Calculated properties

Task: estimate the r2SCAN+rVV10 result for the cesium silver gold oxide Cs4AgAu3O4 (space group Fmm2).
Answer: polycrystalline transverse sound velocity 1.257 km s⁻¹ and θ_D from elastic constants 141.6 K

Q: What does PET-OMat-S (machine-learned potential) give for the lead molybdenum tungsten oxide Pb2MoWO8 (space group I-4)?
A: The polycrystalline transverse sound velocity is 1.773 km s⁻¹ and the θ_D from elastic constants is 237.1 K.

Q: What does PBE give for In4PN3 (space group P-43m)?
A: The polycrystalline transverse sound velocity is 2.641 km s⁻¹ and the θ_D from elastic constants is 333.3 K.

Task: estimate the PET-OMAD-S (machine-learned potential) result for Sr4TeSe3 (space group Pm-3m).
Answer: polycrystalline transverse sound velocity 2.340 km s⁻¹ and θ_D from elastic constants 245.4 K

Q: What does rigid-ion Morse (force field) give for Ba3SrZr2O8 (space group Amm2)?
A: The polycrystalline transverse sound velocity is 3.103 km s⁻¹ and the θ_D from elastic constants is 402.6 K.

Q: What does PET-OMat-S (machine-learned potential) give for the Li-Na-Hg-Pb compound Li8Na4Hg3Pb (space group Pm-3m)?
A: The polycrystalline transverse sound velocity is 1.333 km s⁻¹ and the θ_D from elastic constants is 161.1 K.

Q: What does PET-OMat-S (machine-learned potential) give for the silver niobium vanadium oxide Ag6NbVO8 (space group C2)?
A: The polycrystalline transverse sound velocity is 1.407 km s⁻¹ and the θ_D from elastic constants is 188.6 K.

Q: What does Stillinger-Weber (force field) give for ZnCd3Te2Se2 (space group Cmm2)?
A: The polycrystalline transverse sound velocity is 2.086 km s⁻¹ and the θ_D from elastic constants is 224.6 K.

Q: What does PET-MAD-S 1.6 (machine-learned potential) give for RbKBa6 (space group P-6m2)?
A: The polycrystalline transverse sound velocity is 1.213 km s⁻¹ and the θ_D from elastic constants is 96.82 K.

Q: What does PBEsol give for the copper indium aluminum oxide Cu2InAlO4 (space group P-3m1)?
A: The polycrystalline transverse sound velocity is 2.858 km s⁻¹ and the θ_D from elastic constants is 421.0 K.

Q: What does rigid-ion Morse (force field) give for Ba3Zr2SnO9 (space group P-3m1)?
A: The polycrystalline transverse sound velocity is 3.884 km s⁻¹ and the θ_D from elastic constants is 526.6 K.

Q: What does PET-MAD-S 1.6 (machine-learned potential) give for Cd3ZnSeSTe2 (space group Cm)?
A: The polycrystalline transverse sound velocity is 1.760 km s⁻¹ and the θ_D from elastic constants is 190.8 K.

Task: estimate the PET-OMAD-S (machine-learned potential) result for Pb6Te2SSe3 (space group Cm).
Answer: polycrystalline transverse sound velocity 1.452 km s⁻¹ and θ_D from elastic constants 155.2 K

Q: What does PET-MAD-S 1.6 (machine-learned potential) give for SnSi3Ge3C (space group Cm)?
A: The polycrystalline transverse sound velocity is 3.232 km s⁻¹ and the θ_D from elastic constants is 396.1 K.

Q: What does SevenNet-0 (machine-learned potential) give for Y3Na3Se5S (space group Cm)?
A: The polycrystalline transverse sound velocity is 2.211 km s⁻¹ and the θ_D from elastic constants is 248.5 K.

Task: estimate the WC result for Cu5Ag3 (space group I4/mmm).
Answer: polycrystalline transverse sound velocity 2.256 km s⁻¹ and θ_D from elastic constants 316.4 K

Task: estimate the PET-MAD-S 1.6 (machine-learned potential) result for Si4GeC3 (space group P-43m).
Answer: polycrystalline transverse sound velocity 5.964 km s⁻¹ and θ_D from elastic constants 842.7 K

Task: estimate the PET-MAD-S 1.6 (machine-learned potential) result for SnPbSi2Ge4 (space group Pm).
Answer: polycrystalline transverse sound velocity 2.368 km s⁻¹ and θ_D from elastic constants 265.9 K

Task: estimate the MACE-MPA-0 (machine-learned potential) result for Sr2HfZrO6 (space group C2/m).
Answer: polycrystalline transverse sound velocity 3.633 km s⁻¹ and θ_D from elastic constants 497.3 K

Task: estimate the PET-MAD-S 1.6+D3(BJ) (machine-learned potential) result for Al4P2AsSb (space group Pmm2).
Answer: polycrystalline transverse sound velocity 3.423 km s⁻¹ and θ_D from elastic constants 399.4 K

Q: What does PET-OMat-S (machine-learned potential) give for Ca4SiGe7 (space group R3m)?
A: The polycrystalline transverse sound velocity is 3.097 km s⁻¹ and the θ_D from elastic constants is 351.1 K.

Task: estimate the PBEsol result for the indium gallium phosphide InGa4P5 (space group R3m).
Answer: polycrystalline transverse sound velocity 3.306 km s⁻¹ and θ_D from elastic constants 395.6 K

Q: What does SevenNet-l3i5 (machine-learned potential) give for the cobalt nickel oxide CoNi3O6 (space group R3)?
A: The polycrystalline transverse sound velocity is 2.916 km s⁻¹ and the θ_D from elastic constants is 464.8 K.

Q: What does PET-OMat-S (machine-learned potential) give for W4Ta3Mo (space group Pm)?
A: The polycrystalline transverse sound velocity is 2.363 km s⁻¹ and the θ_D from elastic constants is 305.8 K.

Task: estimate the MACE-MPA-0 (machine-learned potential) result for MgHgCd2Te4 (space group I-4).
Answer: polycrystalline transverse sound velocity 1.520 km s⁻¹ and θ_D from elastic constants 153.2 K

Task: estimate the SevenNet-0 (machine-learned potential) result for Na8SnGeO6 (space group P1).
Answer: polycrystalline transverse sound velocity 2.387 km s⁻¹ and θ_D from elastic constants 310.7 K

Task: estimate the PET-OMat-S (machine-learned potential) result for InAl2ScY2N6 (space group C2/m).
Answer: polycrystalline transverse sound velocity 4.324 km s⁻¹ and θ_D from elastic constants 619.6 K

Q: What does PBE give for Al4PN3 (space group P-43m)?
A: The polycrystalline transverse sound velocity is 5.439 km s⁻¹ and the θ_D from elastic constants is 767.4 K.

Task: estimate the PBEsol result for Sn2SiGeO8 (space group Imm2).
Answer: polycrystalline transverse sound velocity 3.984 km s⁻¹ and θ_D from elastic constants 606.2 K

Task: estimate the Stillinger-Weber (force field) result for Hg4S2TeSe (space group Pm).
Answer: polycrystalline transverse sound velocity 1.542 km s⁻¹ and θ_D from elastic constants 170.4 K

Q: What does PET-OMat-S (machine-learned potential) give for Cd2Al3CrS8 (space group R-3m)?
A: The polycrystalline transverse sound velocity is 2.875 km s⁻¹ and the θ_D from elastic constants is 354.9 K.

Q: What does MACE-MPA-0 (machine-learned potential) give for SnSiGeO6 (space group P1)?
A: The polycrystalline transverse sound velocity is 2.375 km s⁻¹ and the θ_D from elastic constants is 315.0 K.